orthorhombic PdHfSb in Pnma, no. 62, substitutional cadmium on the antimony site, site fraction 1/8; MACE-MPA-0 (machine-learned potential); substitution energy E_sub: 0.77 eV